DFT results

binary-encounter-Bethe (BEB) theory on Hartree-Fock orbitals with an ωB97M-V threshold gives gaseous SeOCl2 (name: dichlorooxoselenium) (remark: not checked against measurements) a total ionisation cross section σ_ion for 12 eV electrons of 0.0947 Å², a total ionisation cross section σ_ion for 15 eV electrons of 0.888 Å², a total ionisation cross section σ_ion for 20 eV electrons of 3.15 Å², a total ionisation cross section σ_ion for 30 eV electrons of 6.51 Å², a total ionisation cross section σ_ion for 50 eV electrons of 9.49 Å² and a total ionisation cross section σ_ion for 70 eV electrons of 10.2 Å².
binary-encounter-Bethe (BEB) theory on Hartree-Fock orbitals with an ωB97M-V threshold predicts that gaseous IrFCl2 (name: dichlorofluoroiridium) (remark: not checked against measurements; Hartree-Fock's electronic state may differ from DFT's) has a total ionisation cross section σ_ion for 12 eV electrons of 0.0925 Å², a total ionisation cross section σ_ion for 15 eV electrons of 0.892 Å², a total ionisation cross section σ_ion for 20 eV electrons of 3.21 Å², a total ionisation cross section σ_ion for 30 eV electrons of 6.84 Å², a total ionisation cross section σ_ion for 50 eV electrons of 10.1 Å² and a total ionisation cross section σ_ion for 70 eV electrons of 11.0 Å².